Calculated properties

NiAl6 in R-3 by DFT (LDA) -> density of states within about 0.2 eV of the Fermi energy 0.375 states/eV per atom
Ba2Au(001) slab in Fd-3m, 9.9 Å film by v2-sregTM -> density of states within about 0.2 eV of the Fermi energy 0.990 states/eV per atom
NbCoTe2 in P3m1, Vac(Nb)^{×} center, 36-atom cell by vdW-DF2 (remark: doubtful: the moment doesn't fit the electron count, so bands are partly filled on this k-mesh) -> net spin magnetic moment per cell 2.113 Bohr magnetons, largest on-site spin moment 0.717 Bohr magnetons
MnFe2Ni(100) slab in I4/mmm, 6.9 Å film by DFT-PBEsol (remark: doubtful) -> nearest-neighbor distance averaged over all atoms 2.414 Å, slab thickness d between the centres of the outermost atoms 5.422 Å, min. internuclear distance 2.382 Å
Mo2O2ICl7 in P1 by r2SCAN+rVV10 (remark: doubtful) -> hole eff. mass (directional harmonic avg.) 3.041 m0
In5N2PAs2 in Imm2 by DFT-PBEsol -> theoretical energy gap 0.00 eV
Hf4Zr4Ir4Co3Ni in P-43m by HSE12s (remark: not the ground state) -> net spin moment 0.38 μ_B/atom
GdPdCd in P31m, Ag(Pd) center (next to 6 Cd and 3 Gd), 1 in 9 by MACE-MPA-0 (machine-learned potential) -> substitution energy E_sub 0.98 eV
vanadium monoxide in P4/nmm, Va(V)^{×} center, 32-atom cell by DFT-r2SCAN (remark: doubtful: the cells may be in different spin or electronic states, so their differences needn't come from the stated change) -> density of states within about 0.4 eV of the Fermi energy 0.257 states/eV per atom
Ti4Mo4C3N5 in P3m1 by DFT-r2SCAN -> E_form -0.83 eV per atom
NaAgAlBS4 in C2 by DFT-r2SCAN -> photon energy at which the absorption coefficient reaches 10 μm⁻¹ 3.553 eV, optical reflectance for 589 nm light 17.64 %, n at 589 nm 2.448, extinction coefficient k at 589 nm 0.000, n at 193 nm 2.335, extinction coefficient k at 193 nm 1.486
CrMn3Te8 in R-3m by DFT (LDA) -> net spin moment 0.96 μ_B/atom
ZrNi2 in Fd-3m by PBEsol+DMFT -> largest screened d-shell local moment in the paramagnetic phase 0.054 Bohr magnetons, maximum equal-time d-shell moment 1.050 Bohr magnetons, effective mass enhancement 1.201
Fe4CoGa2 in R-3m by DFT-r2SCAN -> density of states within about 0.2 eV of the Fermi energy 0.606 states/eV per atom, spin polarization around the Fermi energy -42.21 %, largest on-site spin moment 2.716 Bohr magnetons
SrGaSi in P-6m2, Al(Ga) center, 1 in 8 by MS-B86bl -> density of states within about 0.4 eV of the Fermi energy 0.354 states/eV per atom
stannite-type Cu2HgSiTe4, Ir(Cu) center, 1 in 8 by r2SCAN+rVV10 (remark: doubtful: the moment doesn't fit the electron count, so bands are partly filled on this k-mesh) -> theoretical E_gap (HOMO-LUMO) 0.000 eV
Cu7AuIn in Imm2 by DFT-PBEsol -> crystallographic density Dx 10.68 g cm⁻³, nearest-neighbor distance averaged over all atoms 2.548 Å, lattice parameter along the a axis 3.703 Å, cell length b 7.950 Å, length of lattice vector c 7.990 Å, mean bond length at the Au site for 12-fold coordination 2.668 Å
YAl2InN4 in C2/m by DFT-PBEsol -> bulk modulus B0 203 GPa
ThCd2 in P6/mmm, (11-20) surface, 5.0 Å film by DFT-r2SCAN (remark: doubtful) -> density of states within about 0.2 eV of the Fermi energy 1.081 states/eV per atom
ZrTi5C6 in C2/m by DFT-PBEsol -> density of states within about 0.4 eV of the Fermi energy 0.163 states/eV per atom
Ir13AuRh2 in C2, far pair by DFT-HSE06 (remark: doubtful: it includes the strain energy of another functional's geometry) -> pair interaction energy (negative = attractive) 0.120 eV
Hf5Ru4Co(101) slab in P4/mmm, 9.4 Å film by r2SCAN+rVV10 -> workfunction 3.71 eV
AgCuGeSe3 in Cc, (010) surface, 12.1 Å film by HISS (remark: doubtful: it includes the strain energy of another functional's geometry) -> surface formation energy 0.33 J/m²
IrCo2AgAl4(11-20) slab in R-3m, 10.4 Å film by BEEF-vdW (remark: doubtful: it includes the strain energy of another functional's geometry) -> surface formation energy 1.47 J/m²
AlZrTaO6 in P4_2nm, O(i)^{×} center, 36-atom cell, from the pure elements by r2SCAN+D3(BJ)-ATM (remark: doubtful: it includes the strain energy of another functional's geometry) -> E_f 1.31 eV
BaMg6Sn2 in P4/mmm by rev-vdW-DF2 -> density of states within about 0.4 eV of the Fermi energy 0.344 states/eV per atom
Hf5ZrN5 in C2/m, Vac(Hf)^{×} center (site 3 of 3), 33-atom cell, from the pure elements by vdW-DF2 (remark: doubtful: it includes the strain energy of another functional's geometry) -> E_f 1.55 eV
indium vanadate, (001) slab, about 7 Å thick by DFT-r2SCAN -> ionization energy 6.68 eV
Nb2FePtSn2 in I-42d by DFT-PBEsol -> volume 18.6 Å^3/atom
MnGa2S2Se2 in P1, S(i)^{×} center, 35-atom cell by vdW-DF2 -> net spin magnetic moment per cell 25 Bohr magnetons, largest on-site spin moment 4.238 Bohr magnetons
Y3BiO4Se2 in Amm2 by DFT-PBEsol -> hole eff. mass (directional harmonic avg.) 0.617 m0, isotropic shear modulus μ (Hill approximation) 34.50 GPa, Young's modulus (Voigt–Reuss–Hill average) 91.51 GPa, maximum zone-centre phonon frequency ω_max of the modelled cell 592.5 cm^-1, mixing enthalpy with respect to I4/mmm Bi2O2Se and I4/mmm Y2O2Se 9.219 meV/atom, Voigt-Reuss-Hill Poisson ratio ν_VRH 0.326
BaMg4GeSi2 in P4/mmm, Mg(Ge)^{×} center, 32-atom cell, from the pure elements by DFT (LDA) -> E_f 2.25 eV